Si(110) slab with H atoms on the remaining surface sites, band of the bend of GeH bonded to Ge and two Si (2 modes per cell) at the reacting site after the step SiH2Cl2(g) → SiHCl2* + H* (at two bonded surface atoms (bare Ge and bare Ge)), computational cell 1.3 nm² in area by PBEsol (remark: not checked against measurements; the product may have lower forms) => infrared intensity (per cell, field normal to the surface) 0.4 km/mol
amorphous SiO2 surface model (OH coverage = 4.1 nm⁻²), band of the symmetric N-C stretch of CH3 bonded to N (mixed with the rock of CH3 bonded to N; one mode per cell) at the reacting site after the step O-H* + SiMe3(NMe2) → O-SiMe2(NMe2)* + CH4, computational cell 1.5 nm² in area by PBEsol (remark: not checked against measurements; one small patch, and a learned potential made the glass; the product may have lower forms; rough, from few k-points) => infrared intensity (per cell, summed over both in-plane directions) 340 km/mol